- N₅Ti₄ (space group I4/m, tetragonal), Tc in dilute solid solution: DFT-r2SCAN heat of solution of Tc on Ti's site -0.58 eV, heat of solution of Tc on Ti's site at saturation -0.27 eV, change of volume by one atom of Tc on Ti's site 0.1 Å³